{"compound": "ordered Mg0.25Cd0.5Zn0.25Te", "space_group": "#160", "method": "LDA", "CBM effective mass [m_e]": 0.08}
{"compound": "Sr2GeTe2F2", "space_group": "P-4m2", "method": "PBEsol", "CBM effective mass [m_e]": 0.26}
{"compound": "Cd4ZnSeTe4", "space_group": "I-4m2", "method": "vdW-DF3-opt1", "CBM effective mass [m_e]": 0.04}
{"compound": "K2MgGeS4", "space_group": "#121", "method": "PBEsol", "CBM effective mass [m_e]": 0.66}